| crystal | space group | lab value | functional | remark | formation energy [eV/atom] |
|---|---|---|---|---|---|
| Sn2ZnO3 | P4mm | - | rev-vdW-DF2 | - | -1.33 |
| SnSi₅C₆ | P31m | - | DFT (PBEsol) | - | -0.07 |
| BVO₄ | Cmmm | - | DFT (PBE) | doubtful: it includes the strain energy of another functional's geometry | -1.66 |
| SnGeSiO6 | P2 | - | DFT-LDA | doubtful: it includes the strain energy of another functional's geometry | -2.12 |
| cubic Sb₂Pb₂O₇ | - | - | DFT (PBE) | - | -1.30 |
| Zr₂Ti₂Fe₅Ni₃ | P6₃/mmc | - | DFT (PBE) | - | -0.31 |
| Pb2ZrTiO6 | P4mm | - | DFT-LDA | doubtful: it includes the strain energy of another functional's geometry | -2.68 |
| Hf₂S₃Se | P3m1 | - | SevenNet-l3i5+D3(BJ) (machine-learned potential) | - | -1.61 |
| MoReTe4 | P-6m2 | - | DFT (PBEsol) | doubtful: it includes the strain energy of another functional's geometry | 0.05 |
| B₂NSb | P3m1 | - | SevenNet-0 (machine-learned potential) | doubtful: it relaxed to a cell whose proportions differ from the given one's by over 8% | 0.50 |
| TaTi₃Si₈ | Pmm2 | - | MACE-MPA-0 (machine-learned potential) | - | -0.52 |
| 2H-silicon carbide | P6₃mc | SiC (phase not stated): formation enthalpy = -15 kcal/mol (298 K) | optB86b-vdW | - | -0.28 |
| ErFe₂Au₂Al₈ | Cmcm | - | DFT (PBE) | - | -0.35 |
| SnWS₂Se₂ | P3m1 | - | DFT (PBE) | doubtful: it includes the strain energy of another functional's geometry | -0.25 |
| WMoGe₂Si₂ | P4mm | - | PET-MAD-S 1.6 (machine-learned potential) | - | -0.16 |
| V₃CN₂ | C2/m | - | BLYP | doubtful: it includes the strain energy of another functional's geometry | -0.97 |